According to r2SCAN+rVV10, a Cl atom (bonded to Al of the surface) of reacted WCl6 (split into Cl5OW (with O from the slab, on Al) and Cl (on Al)) on bare α-Al2O3(0001) (coverage 0.73 per nm²) (remark: other products may be lower) has a bond length between adsorbate Cl and surface Al of 2.11 Å and a vertical offset Δz from the highest non-H atom of the pre-adsorption surface of 2.9 Å. According to HSE06 on r2SCAN geometries, an O atom (bonded to 2 In and 2 Ga; 2.45 Å from the defect) at an O vacancy holding one H (charge -1; as H on metal; the missing O was bonded to 2 In and 2 Ga; nearest metals Ga at 1.8 Å, In at 2.4 Å, Ga at 2.5 Å, In at 3.1 Å and In at 3.3 Å) in amorphous In-Ga-Zn oxide (In:Ga:Zn = 2:3:1) (remark: such values missed their lab check; a learned potential made the glass; it may ionize in a larger cell; metals trap two of the electrons, and in HSE06 such forms are almost never as stable as charge +1) has a ¹⁷O C_Q of 4.11 MHz.